First-principles data

Pt2Al in Pnma, Cd substituting for Al, 1 in 8 by r2SCAN+rVV10 → density of states within about 0.4 eV of the Fermi level 0.364 states/eV per atom
Au3Ag4Sn2 in C2/m by vdW-DF-C09 → density of states within about 0.4 eV of the Fermi level 0.310 states/eV per atom
Ti<sub>2</sub>Te in I4/mmm, #139, neutral titanium vacancy defect, periodic cell with 27 atoms by r2SCAN+SOC → density of states within about 0.4 eV of the Fermi level 0.811 states/eV per atom
kotulskite (palladium monotelluride), neutral palladium vacancy defect, periodic cell with 32 atoms by OFR2 → density of states within about 0.4 eV of the Fermi level 0.546 states/eV per atom
BaCuAlSi<sub>2</sub> in I-4m2, #119, silicon-site zinc, 1 of 10 replaced by DFT-HSE06 → density of states within about 0.4 eV of the Fermi level 0.166 states/eV per atom
Zr<sub>8</sub>Al<sub>2</sub>C<sub>3</sub>N<sub>3</sub> in P-3m1, #164, neutral aluminum vacancy defect, periodic cell with 48 atoms by DFT-r2SCAN → density of states within about 0.4 eV of the Fermi level 0.332 states/eV per atom
AgCu2Al4 in R-3m by MS-B86bl → density of states within about 0.4 eV of the Fermi level 0.288 states/eV per atom
CaMg4Rh in Pmma, neutral Mg-on-Ca antisite, 24-atom cell by DFT-PBEsol → density of states within about 0.4 eV of the Fermi level 0.511 states/eV per atom
Ag<sub>9</sub>PdCu<sub>6</sub> in C2/m, #12, dopants on mutually distant sites by DFT-PBEsol (remark: doubtful) → density of states within about 0.4 eV of the Fermi level 0.268 states/eV per atom
SrMgAl3 in I-4m2, neutral Sr vacancy, 45-atom cell by DFT-r2SCAN → density of states within about 0.4 eV of the Fermi level 0.288 states/eV per atom
Pt<sub>2</sub>CuZn in R-3m, #166, neutral zinc vacancy defect, periodic cell with 36 atoms by DFT-PBEsol (remark: doubtful: it relaxed to a cell whose proportions differ from the given one's by over 8%) → density of states within about 0.4 eV of the Fermi level 0.469 states/eV per atom
Hf<sub>2</sub>MoPt in Fm-3m, #225 by DFT-HSE06 → density of states within about 0.4 eV of the Fermi level 0.287 states/eV per atom
Pt2In3 in P-3m1, Hg substituting for In (11-fold site), 1 in 18 by MS-PBEl → density of states within about 0.4 eV of the Fermi level 0.241 states/eV per atom
Sr<sub>2</sub>In<sub>7</sub>Ge in P-4m2, #115 by SG4 → density of states within about 0.4 eV of the Fermi level 0.355 states/eV per atom
A15 Cr<sub>3</sub>Rh in Pm-3n, #223 by DFT-r2SCAN → density of states within about 0.4 eV of the Fermi level 1.387 states/eV per atom
Ti<sub>2</sub>TaGe<sub>2</sub> in P4/mbm, #127, neutral titanium vacancy defect, periodic cell with 30 atoms by TASK → density of states within about 0.4 eV of the Fermi level 0.474 states/eV per atom
FeRh3Al2 in P4/mmm by SOGGA → density of states within about 0.4 eV of the Fermi level 0.534 states/eV per atom, spin polarisation near the Fermi level -54.44 %, largest spin moment on one atom 3.153 μB
Mn2Co3Ni3 in P4mm, neutral Ni-on-Co antisite (next to 4 Co, 4 Mn and 4 Ni), 32-atom cell by DFT-PBEsol → density of states within about 0.4 eV of the Fermi level 1.346 states/eV per atom, spin polarisation near the Fermi level 35.01 %, net spin moment of the cell 26.4 μB, largest spin moment on one atom 2.701 μB
dizirconium silicide (Zr<sub>2</sub>Si) in I4/mcm, #140, zirconium-site rhodium, 1 of 16 replaced by MS1 → density of states within about 0.4 eV of the Fermi level 0.596 states/eV per atom
AuSn<sub>3</sub>Sb in P1, #1 by DFT-HSE06 → density of states within about 0.4 eV of the Fermi level 0.388 states/eV per atom
CaLa<sub>3</sub>Te<sub>4</sub> in Cmmm, #65, neutral calcium vacancy defect, periodic cell with 32 atoms by optB88-vdW → density of states within about 0.4 eV of the Fermi level 0.494 states/eV per atom
Y2Rh3Au in R-3m, neutral Y-on-Au antisite, 24-atom cell by DFT-PBEsol → density of states within about 0.4 eV of the Fermi level 0.774 states/eV per atom
TiV<sub>3</sub>N<sub>4</sub> in Pm-3m, #221 by DFT (LDA) → density of states within about 0.4 eV of the Fermi level 0.714 states/eV per atom
hexagonal Ti<sub>3</sub>Sn, tin-site manganese, Mn doping level: 16.7% by HISS (remark: doubtful: the cells may be in different spin or electronic states, so their differences needn't come from the stated change) → density of states within about 0.4 eV of the Fermi level 0.337 states/eV per atom
delta-AuSn in P6<sub>3</sub>/mmc, #194, tin-site yttrium, Y doping level: 12.5% by mBEEF → density of states within about 0.4 eV of the Fermi level 0.372 states/eV per atom
trigonal Al6Cu2CoIr in P3m1, Pt_{Ir} defect, substitution level 1/4 by DFT-PBEsol → density of states within about 0.4 eV of the Fermi level 0.270 states/eV per atom
HfRhNi<sub>2</sub> in P4/mmm, #123, rhodium-site cobalt, 1 of 8 replaced by DFT-r2SCAN → density of states within about 0.4 eV of the Fermi level 0.514 states/eV per atom, spin polarisation near the Fermi level -52.09 %, net spin moment of the cell 5.454 μB, largest spin moment on one atom 1.391 μB
La2Rh4CuSn3 in P-4m2, neutral Sn-on-Rh antisite (site 3 of 3), 30-atom cell by HSEsol → density of states within about 0.4 eV of the Fermi level 0.407 states/eV per atom
VHf2TaC4 in R-3m, Ti substituting for Hf, 1 in 8 by DFT-PBEsol → density of states within about 0.4 eV of the Fermi level 0.333 states/eV per atom
ordered Sc<sub>4.5</sub>Al<sub>1.5</sub>N in P-3m1, #164, neutral scandium vacancy defect (13-fold site), periodic cell with 28 atoms by DFT-PBEsol → density of states within about 0.4 eV of the Fermi level 0.713 states/eV per atom
Ta<sub>2</sub>Ge in I4/mcm, #140, neutral nitrogen interstitial, periodic cell with 24 atoms by OFR2 → density of states within about 0.4 eV of the Fermi level 0.557 states/eV per atom
nine-layer rhombohedral barium ruthenium trioxide, ruthenium-site niobium (site 1 of 2), 1 of 6 replaced by r2SCAN+D3(BJ) → density of states within about 0.4 eV of the Fermi level 0.509 states/eV per atom